Ag2CuPSe4 (No. 82) was studied in hybrid DFT (HSE06), where its calculated band gap equals 1.44 eV.
Within hybrid DFT (HSE06), La4Pd2Zn2BC (No. 139) (uniaxially strained by +2.4% along [100]) is found to have a calculated band gap of 0.00 eV.